First-principles data

Calculations on the (100) surface of Ga2PbTe in I-42d with r²SCAN+rVV10 yield a surface energy of 0.56 J/m².
With r²SCAN+U with independent particles and HSE06's gap, at long wavelengths, we obtain for K2Fe4O7 in P-31m (gap: HSE06, wavelength: 248, thickness: 500) a long-wave refractive index by independent particles of 2.07 and a long-wave birefringence by independent particles of 0.048.
With HSE06, we obtain for Na₂BaGeO₄ in I4̄2m a formation energy of -2.08 eV per atom.
With r²SCAN with independent particles and HSE06's gap, we obtain for orthorhombic Ba₂SiO₄ (gap: HSE06, wavelength: 589, thickness: 500) a spread of the onset of absorption between polarisations of 0.25 eV, an absorption coefficient at 589 nm of 0.00 per μm, a limiting solar efficiency of a film 500 nm thick of 0.0 %, an electronic permittivity by independent particles of 3.23 and a Abbe number of 54.3.
With HSEsol, we obtain for CsEr2Cu3S5 in Cmcm (remark: 4f moments left out) a magnetic moment of 0.00 μB per atom.
Calculations on Pd₅Al₆ in P3̄m1 with r2SCAN yield a resistivity at 300 K of a square wire 8 nm wide in r2SCAN of 22.9 μΩ cm.
With G0W0@r²SCAN, we obtain for SrTi₂O₅ in Pnma (start: r²SCAN) a least direct gap by G0W0 from r2SCAN of 5.31 eV and an excess of the least direct gap over the band gap by G0W0 from r2SCAN of 0.02 eV.
Calculations on Ta₂Te₂Se in P2₁/m with PBEsol yield a logarithmic mean energy of the phonons that couple, with spin-orbit coupling of 9.4 meV, a London penetration depth without defects, with spin-orbit coupling of 126 nm, a coherence length without defects, with spin-orbit coupling of 490 nm and a product of λ and the phonons' mean square energy, with spin-orbit coupling of 78 meV².
Calculations on RbNaS in P4/nmm with r²SCAN+rVV10 yield a formation energy of -1.30 eV per atom.
Calculations on the (312̄) surface plane of Hf₂CuGa₃ in Cm with r2SCAN yield a surface energy of 1.73 J/m².
With PBEsol, on the structure from r²SCAN+rVV10, we obtain for Ti₂Si₂O₇ in C2/m an electronic permittivity in PBEsol of 7.55.
With r²SCAN+rVV10, with independent particles, we obtain for CaTl₂Bi in P4/mmm (gap: HSE06) a thickness for an optical density of 3 at 193 nm of 60 nm, a film's refractive index n at 193 nm of 0.75 and a film's extinction coefficient k at 193 nm of 1.91.